DFT results

a-InGaZnO4 model prepared by cooling at 270 K/ps, O atom (bonded to 1 In, 1 Ga and 1 Zn; 3.26 Å from the defect) at interstitial H (charge -1; as H on metal; nearest metals Zn at 1.7 Å, In at 1.8 Å, Ga at 3.0 Å, Zn at 3.0 Å and Ga at 3.5 Å); DFT (r2SCAN) (remark: not checked against measurements; a learned potential made the glass; usually not the lowest form at this charge; without the cell's charged background, about 0.2 eV higher per unit of positive charge; with the core hole its sign may differ); O 1s binding energy shift without final-state effects, relative to the O average in the defect-free film -0.23 eV; initial-state oxygen 1s core-electron binding energy minus that of the same atom without the defect 0.04 eV